When the (100) surface of ZnTeO4 [Pnma] (4.9 Å film) is calculated with revPBE, the calculated band gap is 0.00 eV.